DFT results

Formula	Symmetry	Theory	Result
Y2NiGe6	Cmmm	DFT-r2SCAN	states at the Fermi level per eV per atom of its element (Y 4d) 0.43; states at the Fermi level per eV per atom of its element (Ni 3d) 0.28; states at the Fermi level per eV per atom of its element (Ge 4s) 0.028; states at the Fermi level per eV per atom of its element (Ge 4p) 0.23
silver dinitrate	P21/c	r²SCAN+rVV10	other spins edge below the valence band top 0.52 eV; other spins edge above the conduction band bottom 2.69 eV
Li2Cu5Si4O14	P-1	r²SCAN+U	mean Bader basin volume (Li) 3.2 Å³; mean Bader basin volume (Cu) 10.7 Å³; mean Bader basin volume (Si) 2.8 Å³; mean Bader basin volume (O) 14.2 Å³
Mg13Ag3	P-6m2	DFT-r2SCAN	volume 20.4 Å³/atom